First-principles data

GaAl7N8 (Cm), Cd on Ga's site, an ordered alloy; r2SCAN; nearest-neighbour Cd–N distance, charge state 0 2.13 Å; Cd displacement from the ideal lattice site, charge state 0 0.05 Å; nearest-neighbour Cd–N distance, charge state -1 2.18 Å; Cd displacement from the ideal lattice site, charge state -1 0.03 Å